## H₃OBr, two-dimensional structure
DFT (r2SCAN) results
remark: doubtful
CBM depth below vacuum: 2.1 eV

## Tl2HgSe2 (space group Pbam), (010) surface, 5.7 Å film
rev-vdW-DF2 results
CBM depth below vacuum: 3.7 eV

## rhombohedral nickel oxide NiO₂ (space group R3̄m), two-dimensional structure, number of layers: 4
LAK results
CBM depth below vacuum: 7.1 eV

## rhombohedral cesium potassium hydride Cs₄KH₅ (space group R3̄m), (112̄0)-oriented surface, film 4.3 angstroms in thickness
GAM results
CBM depth below vacuum: 1.0 eV

## monoclinic tin platinum oxide SnPt₂O₆ (space group C2/m), two-dimensional structure, 1 ML
r²SCAN+D3(BJ)-ATM results
CBM depth below vacuum: 5.2 eV

## trigonal barium aluminum tin hydride BaAlSnH (space group P3m1), (112̄0)-oriented surface, film 4.6 angstroms in thickness
DFT (r2SCAN) results
CBM depth below vacuum: 3.1 eV

## rhombohedral RbHS (space group R3m), (112̄0)-oriented surface, film 7.7 angstroms in thickness
MVS results
CBM depth below vacuum: 0.8 eV

## InBP2 (space group P3m1), (11-20) surface, 9.0 Å film
rMS-RPBEl results
CBM depth below vacuum: 3.9 eV

## Pb5STe4 (space group C2/m), (110) surface, 8.5 Å film
DFT (PBEsol) results
CBM depth below vacuum: 3.8 eV

## monoclinic CsTeSe₃ (space group P2₁/c), (001)-oriented surface, film 13.1 angstroms in thickness
v2-sregTM results
CBM depth below vacuum: 3.1 eV

## BeTlCl3 (space group C2/m), (110) surface, 20.4 Å film
r²SCAN+rVV10 results
CBM depth below vacuum: 2.7 eV

## trigonal K₂CsAt₃ (space group P3̄m1), (112̄0)-oriented surface, film 10.4 angstroms in thickness
DFT (r2SCAN) results
CBM depth below vacuum: 1.8 eV